Calculated properties

| Crystal | Case | Method | Bader charge of Y (ground state) [e] | Change in the Bader charge of Y (from the perfect crystal) [e] |
|---|---|---|---|---|
| C-type yttrium oxide | complex of an Al substitutional on Y and a F substitutional on O, charge +1, on the Y site with 6 O at 2.25 to 2.33 Å, atom: Y with 5 O at 2.21 to 2.41 Å and 1 F at 2.31 Å, 2.3 Å from the defect | DFT (r2SCAN) | 2.22 | 0.01 |